crystal, symmetry, case, theory, remark, result
Pt substituting for one Si atom at a depth of 4.2 Å in Si-terminated RhSi(011) (MnP structure), -, b < a < c setting, RPBE on rescaled rev-vdW-DF2 geometries, the same calculation in rev-vdW-DF2 missed its lab check on pure metals, "substitution energy (Pt taken from solid Pt, Si returned to solid Si) 2.91 eV"
step SiCH3(ad) + H(ad) → CH4(ad) + Si(ad) on the Ni termination of δ-Ni2Si(100) in the b < a < c cell setting, -, -, harmonic transition-state theory on RPBE//rev-vdW-DF2, -, "log10 of the forward rate constant in s⁻¹ (200 °C, per site at unit coverages) -8.5; log10 of the forward rate constant in s⁻¹ (300 °C, per site at unit coverages) -4.8; log10 of the forward rate constant in s⁻¹ (400 °C, per site at unit coverages) -2.1"
amorphous In-Ga-Zn-O (In:Ga:Zn = 2:1:1), -, "Zn atom (bonded to 4 O; to 5 O without the defect; 3.49 Å from the defect) at interstitial H (charge -1; as H on metal; nearest metals Zn at 1.6 Å, In at 2.1 Å, Ga at 2.7 Å, Zn at 2.8 Å and In at 3.2 Å)", r2SCAN meta-GGA, "not checked against measurements; a learned potential made the glass; usually not the lowest form at this charge; without the cell's charged background, about 0.2 eV higher per unit of positive charge; with the core hole its sign may differ", initial-state Zn 1s binding-energy shift (relative to its element's mean in the defect-free film) 0.26 eV; initial-state Zn 1s binding-energy shift (relative to the same atom without the defect) 0.17 eV
dissociation step *SiH2(CH3)2 → *SiH2CH3 + *CH3 on the (111) facet of Cu, -, -, r2SCAN+rVV10//rev-vdW-DF2, not checked against measurements, reaction energy (each species adsorbed separately) 0.31 eV
clean Mo(110), -, "tricarbonyl(trimethylenemethane)ruthenium adsorbed on a full inhibitor layer of ethanol (bound by EtOH → C2H5O* + ½ H2; 5.9 per nm²), less one molecule per cell,, lateral cell area 1.54 nm², under 10 Pa of gas", transition-state theory on rev-vdW-DF2//r2SCAN+rVV10, not checked against measurements; it binds more strongly between the inhibitors; the reference layer relaxed to a lower form; with estimated vibrations, "log10 of the equilibrium fractional coverage by the intact molecule, ignoring reactions (250 °C) -13.1"
CoSi2 (3 1 1), "Fm-3m, #225", "fluorite-type structure, 16.0 Å slab, relaxed in the 1×1 cell, cut between atomic planes 0.40 Å apart, with Co outermost on one side and Si on the other, on the side cut with Si outermost, for the Si atom 0.70 Å below the outermost atom", r2SCAN meta-GGA, may be of another magnetic state; r2SCAN probably overstates the clean faces' magnetism, outward displacement from the bulk site -0.09 Å; lateral displacement from the bulk site 0.06 Å; Bader charge 0.24 e; shortest Si-Co distance 2.23 Å
Re on Mo's site beside O on S's site in free-standing monolayer 2H-MoS2, -, -, r2SCAN+rVV10, such values missed their lab check, transition level above valence band (+1/0) 1.20 eV; transition level below conduction band (+1/0) 0.57 eV; transition level relative to the vacuum level (+1/0) -4.96 eV
"hydroxylated (010) surface of β-Ga2O3 with terminal and bridging OH densities of 5.8 and 5.8 nm⁻², respectively", -, "reaction O-H* + Sn(tBu)(NMe2)3 → O-Sn(tBu)(NMe2)2* + HNMe2 (first ligand exchange), in-plane supercell area 1.37 nm²", transition-state theory on ωB97M-V//r2SCAN+rVV10, r2SCAN+rVV10 missed its lab check on barriers; other bonds change too, "log10 of the rate constant of crossing the barrier in s⁻¹ (from the adsorbed state, 100 °C) 9.9; log10 of the rate constant of crossing the barrier in s⁻¹ (from the adsorbed state, 200 °C) 10.4; log10 of the rate constant of crossing the barrier in s⁻¹ (from the adsorbed state, 300 °C) 10.7; log10 of the rate constant of crossing the barrier in s⁻¹ (from the adsorbed state, 400 °C) 11.0"
amorphous In-Ga-Zn-O (In:Ga:Zn = 2:3:1), -, "O atom (bonded to 2 In, 1 Ga and 1 Zn at 1.85 to 2.20 Å), melt-quench model no. 1, without defects", HSE06 on r2SCAN geometries, such values missed their lab check; a learned potential made the glass, quadrupole coupling C_Q of ¹⁷O -3.08 MHz
the reaction CCHO* → HCO* + C* on Ir(111), -, -, rev-vdW-DF2, this method missed its lab check, activation barrier from the adsorbed reactant 0.67 eV
"native oxide of Co metal (wurtzite CoO(0001) model, 5.7 bridging OH groups per nm²)", -, "reaction HfCl4 → HfCl3* + Cl*, lateral cell area 1.40 nm², under 10 Pa of gas", transition-state theory on optB88-vdW//r2SCAN+rVV10, r2SCAN+rVV10 missed its lab check on sticking probabilities; this method nearly closes the oxide's gap, log10 of the reverse rate constant in s⁻¹ (250 °C) 5.0; log10 of the reaction probability per collision (250 °C) 0.0
near-interface O vacancy in SiO2/Si(111), -, "within a-SiO2, 1.0 Å beyond interface 2, first shell of 2 Si", HSE06 hybrid DFT, one site in one model; one charge is only metastable; this method missed its lab check; includes rebonding, vertical level above valence band of Si (charge +1 to 0) 1.13 eV; relaxation energy after the vertical transition (charge +1 to 0) 3.27 eV; mass-weighted displacement ΔQ between the charge states (+1/0) 14.8 amu^½ Å
gaseous MnO2, -, name: manganese dioxide, ωB97M-V//ωB97X-D3(BJ), not checked against measurements; the double hybrid and the other functionals disagree; a ground state's spin is unsure, adiabatic ionization energy 10.29 eV
TiN(111)/o-Hf0.5Zr0.5O2/TiN(111) heterostructure with extra O at an areal density of 5.6 nm⁻², -, N atom (bonded to 5 Ti at 1.98 to 2.29 Å; 1.9 Å from the defect's centre; 0.7 Å into the electrode from the electrode's outer plane that the polarization points towards) at interstitial H (2.6 Å into the electrode from the electrode's outer plane that the polarization points towards) in a stack, r2SCAN ΔSCF, atoms' shifts narrowly missed their lab check; one small model of the interface; the oxide has a head-to-head domain wall, core-level N 1s binding-energy shift (relative to the same atom without the defect) -0.46 eV
amorphous InGaZnO4, -, "O atom (bonded to 1 In, 1 Ga and 1 Zn; 3.65 Å from the defect) at an O vacancy holding one H (charge +1; as H on metal; the missing O was bonded to 2 Ga and 2 Zn; nearest metals Zn at 1.7 Å, Ga at 1.7 Å, Ga at 2.3 Å, Zn at 2.6 Å and Zn at 3.6 Å)", LAK on r2SCAN geometries, such values missed their lab check; a learned potential made the glass, quadrupole coupling C_Q of ¹⁷O 4.50 MHz
amorphous In-Ga-Zn-O (In:Ga:Zn = 1:1:2), -, "O atom (bonded to 2 In and 2 Zn; 2.77 Å from the defect) at interstitial H (charge +1; as a hydroxyl; nearest metals Zn at 2.5 Å, Zn at 2.6 Å, In at 2.7 Å, In at 2.8 Å and Ga at 2.9 Å)", HSE06 on r2SCAN geometries, such values missed their lab check; a learned potential made the glass; includes a lasting rearrangement of the glass, quadrupole coupling C_Q of ¹⁷O -3.20 MHz
clean W(110), -, "reaction Hf(MeCp)2Me(OMe) → C14H19HfO* + H* (by C-H scission; Hf(MeCp)2Me(OMe) = methoxo(methyl)bis(methylcyclopentadienyl)hafnium) at a full inhibitor layer of butylphosphonic acid (bound by BuPO3H2 → PC4H10O3* + ½ H2; 5.4 per nm²), lateral cell area 1.48 nm², under 10 Pa of gas", transition-state theory on r2SCAN+rVV10, "not checked against measurements; from a constrained structure, not a true saddle; the inhibitors move aside, over an unknown barrier; with estimated vibrations", log10 of the prefactor of the reaction from the adsorbed state in s⁻¹ (250 °C) 10.7; log10 of the rate constant of the reaction from the adsorbed state in s⁻¹ (250 °C) -62.0
CH2CH2OH(a) → CHCH2OH(a) + H(a) on the Co(0001) facet, -, -, optB88-vdW//rev-vdW-DF2, the same calculation in rev-vdW-DF2 missed its lab check, activation barrier from the adsorbed reactant 0.49 eV
PF2(a) → PF(a) + F(a) on the (110) face of CsCl-prototype RuSi terminated by both Ru and Si, -, -, RPBE//rev-vdW-DF2, not checked against measurements, reaction energy (each species adsorbed separately) 0.20 eV
interstitial B at the Σ3 (111)[1-10] symmetric tilt grain boundary in CsCl-type RhAl, -, one solute atom per 0.61 nm², RPBE, not checked against measurements; the fracture surfaces are metastable, Rice-Wang change in the work of separation per solute atom (negative if embrittling) (solute at its most stable site on either fracture surface) -0.92 eV
loss of Cl⁻ from SiCl3(NSi2H6) on gas-phase electron attachment to leave neutral SiCl2(NSi2H6), -, -, r2SCAN-D4//ωB97X-D3(BJ), not checked against measurements, thermochemical threshold energy at 0 K 1.06 eV
AlH(CH3)2I_ad → AlH(CH3)2_ad + I_ad on Al-terminated γ-TiAl (110), -, -, rev-vdW-DF2, this method puts whole depositions too far uphill; an adsorbate has partly split, reaction energy (each species adsorbed separately) -0.04 eV
gaseous Rh(NMe2), -, name: (dimethylamido)rhodium, PBE0-D3(BJ)//ωB97X-D3(BJ), "the singlet is spin-contaminated, so the true gap is probably about twice this", electronic energy of the singlet relative to the triplet 0.17 eV
interstitial B at the coincidence interface of C54 TiSi2(001) with Si-terminated 3C-SiC(111), -, "one solute atom per 0.59 nm², matched at 3:7 surface cells, rotated by 10.7°, SiC strained by 1.6% and 1%, with a the shortest axis and c the longest", r2SCAN meta-GGA, "not checked against measurements; an idealized interface, with no sites tried inside the SiC; a lower, rearranged form isn't counted", free-surface segregation energy from an interstitial site in bulk TiSi2 (negative if bound) (solute on the TiSi2 fracture surface) -0.62 eV
Ge–S bond oxidation in GeH2(OH)-SGeH3 (GeS2 cluster model) by aqueous Br2, -, "3 extra explicit H2O, [etchant] = 1 M, multistep oxidation, not the lowest path found", ωB97M-V/C-PCM//B3LYP-D4, "this method missed its lab check; rough, as a constrained structure stands in for a saddle; the vibrations don't confirm a saddle", Gibbs energy barrier at 25 °C (largest rise from the reactants or any minimum reached first) 41.1 kJ/mol
amorphous In-Zn oxide (In:Zn = 1:1), -, "In atom (bonded to 5 O at 2.04 to 2.26 Å), defect-free, quenched sample 4", LAK on r2SCAN geometries, "such values missed their lab check, which had only other elements; a learned potential made the glass", quadrupole coupling C_Q of ¹¹⁵In 114 MHz
α-Al2O3, -, "hydrogen interstitial, net magnetization 0 μB (q = +1), 1 μB (q = 0)", HISS, one charge is never the lowest (negative U); one vibration describes it poorly; from an extrapolated curve; such values missed their lab check, "Huang Rhys factor (charge 0, from the geometry of charge +1) 60"
zinc-blende GaAs, -, "tin-for-gallium substitution, [defect] = 1×10²⁰ cm⁻³, q = +1, ignoring scattering from mobile carriers", HSE06 (partly with r2SCAN force constants) + T-matrix and Boltzmann transport, the same calculation in r2SCAN missed its lab check on dopants that give free carriers, mean phonon-defect scattering rate from the mass change alone (0.5 THz) 0.0054 ns⁻¹; mean phonon-defect scattering rate from the mass change alone (1 THz) 0.12 ns⁻¹; mean phonon-defect scattering rate from the mass change alone (1.5 THz) 1.2 ns⁻¹; mean phonon-defect scattering rate from the mass change alone (2 THz) 13 ns⁻¹; mean phonon-defect scattering rate from the mass change alone (3 THz) 10 ns⁻¹; mean phonon-defect scattering rate from the mass change alone (4 THz) 2.1 ns⁻¹
gaseous Pt(MeCp)Me3, -, name: trimethyl(methylcyclopentadienyl)platinum, ωB97M-V//ωB97X-D3(BJ), -, C 2p share of the extra electron's orbital in the rearranged anion 50 %; Pt 5d share of the extra electron's orbital in the rearranged anion 39 %; C 2s share of the extra electron's orbital in the rearranged anion 5 %; root-mean-square radius of the extra electron's orbital in the rearranged anion 1.9 Å
the first transition state in the aqueous cleavage of the Si-O bond of Si(CH3)2(OH)-OSi(OH)3 (a cluster model of a low-k organosilicate) by water (helped by H3PO4), -, "3 further explicit waters, etchant at 1 mol/L, associative path; at this point: Si-O forms and H transfer", ωB97M-V/SMD//B3LYP-D4, -, Si-O Wiberg bond order (bond to the leaving group) 0.41; intrinsic atomic orbital charge on the central Si 1.65 e; intrinsic atomic orbital charge on the leaving O -0.87 e; Si-O Wiberg bond order (forming bond) 0.26
amorphous SiO2 surface with Si-CH3 species at an areal density of 4.1 nm⁻², -, "surface C atom (bonded to 3 H, and to C of the adsorbate; 0.2 Å above the adsorbate-free surface's top heavy atom) beside reacted 2,2,6,6-tetramethyl-3,5-heptanedione (enol) (turned into C12H23O2 (with CH3 from the slab, on Si)), adsorbate coverage of 0.34 per nm²", PBEsol ΔSCF on r2SCAN+rVV10 geometries, "its lab check passed, but had no case like this; one small patch, and a learned potential made the glass; other products may be lower", "core-level C 1s binding energy (from the vacuum level of the adsorbate-free surface, calibrated to one measured line) 289.36 eV"
"surface-bound Al(CH3CH(CH2)CH3) on IrAl (110), Al/Ir-terminated", -, -, rev-vdW-DF2, -, shortest bond from adsorbate Al to surface Ir 2.47 Å; shortest bond from adsorbate Al to surface Al 2.91 Å; Al-C bond length within the adsorbate 1.97 Å; longest C-C bond length within the adsorbate 1.54 Å